We ran r²SCAN+rVV10 on MoV (Pm-3m) and found that its volume is 14.2 Å³/atom.

When Pt5Ga (Cmmm) is calculated with HSE12s, the density of states within about 0.2 eV of the Fermi level is 0.590 states/eV per atom.

When La4Co2Zn2BC (I4/mmm) is calculated with r²SCAN, the density of states within about 0.2 eV of the Fermi level is 0.577 states/eV per atom.

We ran LDA on BiN2F5 (Immm) (sheared by +2.4% between the [010] and [100] axes) (remark: doubtful: it relaxed to a cell whose proportions differ from the given one's by over 8%; without LO-TO splitting) and found that its top optical phonon is 2304 cm-1.

We ran PBEsol on Cs3WO3F3 (R3) and found that its lowest optical phonon at the zone centre (negative if imaginary) is 42.52 cm⁻¹, its mean electronic relative permittivity is 2.770, its long-wavelength refractive index (mean over directions) is 1.664 and its birefringence (extraordinary less ordinary index) is -0.063.

When Zn4S3Se (Pmn2_1) is calculated with PBEsol, the energy of formation is -0.78 eV/atom.

We ran r²SCAN+rVV10 on TaMoCo6 (P4/mmm) and found that its density of states within about 0.2 eV of the Fermi level is 0.848 states/eV per atom.

When TiNbCu2Si4 (P4mm) is calculated with LDA, the density of states within about 0.2 eV of the Fermi level is 0.226 states/eV per atom.

When MgSi2 (R-3m) (fixed MgGe2 cell) is calculated with PBEsol, the resistivity from phonons at 300 K (in the basal plane) is 40.63 μΩ cm, the resistivity from phonons at 300 K (along c) is 20.13 μΩ cm, the electron-phonon coupling constant λ is 0.597 and the electrons' mean free path at 300 K is 6.168 nm.

We ran MACE-MPA-0 (machine-learned potential) on Yb4Sb2O (I4/mmm) (remark: without LO-TO splitting) and found that its top optical phonon is 246 cm-1.

When Rb2PdF5 (P4/mmm) (ε_biax = -2.4% in the (100) plane) is calculated with PBEsol+DMFT, the calculated band gap is 0.00 eV.

We ran HSE06 on GaBN2 (P-4m2) and found that its calculated band gap is 4.39 eV.

When Nb4S3Se5 (P3m1) (-1.2% [1-100] uniaxial strain) is calculated with rVV10, the density of states within about 0.4 eV of the Fermi level is 0.744 states/eV per atom, the energy relative to the unstrained cell is 1.150 meV/atom and the uniaxial stress, positive in tension is -1.490 GPa.

When Li3BaSr2P3 (R32) is calculated with WC (remark: doubtful: it includes the strain energy of another functional's geometry), the energy of mixing from LiSrP and LiBaP in the P-6m2 structure is 6.260 meV/atom.

When Pb2Sn2TeSSe2 (Pm) is calculated with HSE06 (remark: doubtful: the gap is so narrow that the bands may be inverted), the mean electron mass is 0.29 m_e.

We ran r²SCAN+rVV10 on HfSSe (C2/m) (fixed PtSSe cell) and found that its mean distance to the nearest neighbour is 2.550 Å and its mean distance from the Hf site to its 6 nearest neighbours is 2.567 Å.

When CsRbAl2S4 (C2) (-3% [010] uniaxial strain) is calculated with r²SCAN, the lattice constant a is 7.585 Å, the lattice constant b is 11.74 Å, the lattice constant c is 5.778 Å, the density is 2.805 g/cm³, the mean distance to the nearest neighbour is 2.576 Å and the shortest distance from Rb to its first shell of neighbours is 3.543 Å.

We ran r²SCAN on SnSi2O6 (C2) and found that its highest zone-centre vibration of the computed cell is 1081 cm⁻¹ and its energy of mixing from SiO2 and SnO2 in the P3221 structure is 6.615 meV/atom.

We ran HSE06+D3 on Al4Te3SeAt4 (P1) (pressurized to 1 GPa) and found that its longest distance from Al to its first shell of neighbours is 2.672 Å and its change in volume is -9.681 %.

When Pb4CdS5 (I4/m) is calculated with BLYP, the hole mass (harmonic mean over directions) is 0.419 m_e.

We ran HSE06 on Ti2WRh (P4/mmm) and found that its energy of formation is -0.54 eV/atom.

We ran PET-OMAD-S (machine-learned potential) on Fe3Ti2Si (P-3m1) and found that its volume is 11.6 Å³/atom.

When Ta5NbC3 (P3m1) is calculated with MACE-MPA-0 (machine-learned potential), the volume is 13.9 Å³/atom.

We ran vdW-DF3-opt2 on B5PAs3Sb (R3m) and found that its volume is 14.3 Å³/atom.

We ran HSE06 on TiSi3C4 (P3m1) (+2.4% [1-100] uniaxial strain) and found that its calculated smallest direct gap is 2.230 eV.

We ran r²SCAN on Ga2Se2Te (Immm) (fixed Sc2Se2Te cell) and found that its density of states within about 0.2 eV of the Fermi level is 0.561 states/eV per atom.

When Na2InGaTe4 (I-42m) is calculated with HISS, the mean electron mass is 0.17 m_e.

When Hf2NbRh6Zn3 (Immm) (-2.25% [010] uniaxial strain) is calculated with HSEsol, the density of states within about 0.4 eV of the Fermi level is 0.295 states/eV per atom, the energy relative to the unstrained cell is 3.108 meV/atom and the uniaxial stress, positive in tension is -3.313 GPa.

We ran rigid-ion Morse (force field) on Zn4SnSiO8 (F-43m) and found that its shear modulus (Hill average) is 51.73 GPa, its Young's modulus (Hill average) is 139.6 GPa, its elastic constant C11 is 188.8 GPa, its elastic constant C12 is 136.9 GPa, its elastic constant C44 is 81.92 GPa and its Poisson's ratio (Hill average) is 0.349.

We ran HSE06 on ZrCu2Cd (Fm-3m) and found that its density of states within about 0.2 eV of the Fermi level is 0.268 states/eV per atom and its mean Fermi velocity is 6.575 10⁵ m/s.

We ran TASK on SrPbSn2O6 (Imm2) and found that its calculated band gap is 2.86 eV.

We ran TM on Cd2HfSnO6 (R3) and found that its calculated band gap is 1.99 eV.